First-principles data

gas-phase abstraction Pt(CH3)2(cod) + Br → Pt(cyclo[CH2CH2CHCHCH2CHCHCH])(CH3)2 + HBr, cod: 1,5-cyclooctadiene | ωB97X-D3(BJ) | bond length r(C–H) (reactant 1, reacting bond) 1.11 Å | MBO of the reacting C–H bond in reactant 1 0.94 | Hirshfeld partial charge on the Pt atom of the first reactant 0.36 e | C Hirshfeld charge (reaction site, first reactant) -0.07 e
amorphous In-Zn-O with In:Zn = 1:3, Zn atom (neighbours O at 1.90, 2.01 and 2.05 Å; H at 1.62 Å; nearest metal Zn at 2.97 Å; 1.62 Å from the defect) at an O vacancy holding one H (charge -1; as H on metal; the missing O was bonded to 2 In and 1 Zn; nearest metals Zn at 1.9 Å, In at 2.1 Å, In at 2.2 Å, Zn at 2.6 Å and Zn at 2.9 Å) | HSE06 ΔSCF on r2SCAN geometries (remark: not checked against measurements; a learned potential made the glass; it may ionize in a larger cell; metals trap two of the electrons, and in HSE06 such forms are almost never as stable as charge +1; without the cell's charged background, about 0.2 eV higher per unit of positive charge) | Zn 2p core-level shift (CLS) from the mean Zn binding energy in the pristine film -0.09 eV
GaN(10-10), with one OH on each top Ga and one H on each top N, after adsorbing 4.1 HCl per nm², reaction HCl(g) → HCl(surface, split or whole), 0.99 nm² cell | rev-vdW-DF2//r2SCAN+rVV10 (remark: not checked against measurements; a rebuilt layer, which a real surface needn't reach) | average reaction energy from zero to this coverage -1.08 eV | interval-averaged reaction energy (coverage from 2.0/nm² to the current coverage) -1.06 eV
aqueous oxidation of the Si-Si bond of Si(OH)3-SiH2PH2 (a cluster model of phosphorus-doped silicon) by peracetic acid, extra explicit H2O: 3, etchant: 1 mol/L, reaction type: multistep oxidation | ωB97M-V/C-PCM//B3LYP-D4 (remark: this method missed its lab check) | Gibbs energy change ΔG for forming the prereaction complex from the separated reactants at 25 °C 19.3 kJ/mol | Gibbs free energy of the first transition state (Si-O bond formation and H transfer) relative to the separated reactants at 25 °C 83.2 kJ/mol | relative free energy ΔG of the adduct IM1 at 25 °C (separated reactants taken as zero) 64.8 kJ/mol | free energy of intermediate 2 (an adduct) with respect to the isolated reactants at 25 °C 47.6 kJ/mol | free energy of transition state 3 relative to the isolated reactants, Si-O bond forming while the Si-Si and O-O bonds break with H transfer, 25 °C 74.5 kJ/mol | G(product complex) − G(separated reactants) at 25 °C -539.2 kJ/mol